{"compound": "Ge3C", "space_group": "P3m1", "method": "DFT (r2SCAN)", "formation enthalpy [eV/atom]": 1.01}